Computed values

PBEsol on r2SCAN+rVV10 geometries predicts that a vacuum-separated ZrO2 (011) slab containing 8 cation planes and constructed from the non-centrosymmetric orthorhombic structure (space group Pca2_1) (polar axis c, with 3 H2O taken up on each face per 38 Å² cell) (remark: not checked against measurements; sensitive to the arrangement of H) has a vacuum level at the polarization's positive face minus that at its negative face of -1.85 eV. r2SCAN on r2SCAN+rVV10 geometries gives a vacuum-separated Hf0.5Zr0.5O2 (101) slab containing 4 cation planes and constructed from the non-centrosymmetric orthorhombic structure (space group Pca2_1) (polar axis c, Hf and Zr in alternate planes, with 3 H2O taken up on each face and 1 × (H⁺ taken off on the positive face and H⁺ added on the negative face) per 37 Å² cell) (remark: not checked against measurements; sensitive to the arrangement of H) a vacuum level at the polarization's positive face minus that at its negative face of 1.13 eV. r2SCAN+rVV10 predicts that a vacuum-separated HfO2 (101) slab containing 8 cation planes and constructed from the non-centrosymmetric orthorhombic structure (space group Pca2_1) (polar axis c, with 5 H2O taken up on each face per 36 Å² cell) (remark: not checked against measurements; it may have no barrier to the lower form; some molecules are loosely bound and turn easily; sensitive to the arrangement of H; only metastable) has a vacuum level at the polarization's positive face minus that at its negative face of -3.03 eV and a change in ionisation energy from the bare film (from the bulk band edge, mean of both faces) of 0.62 eV.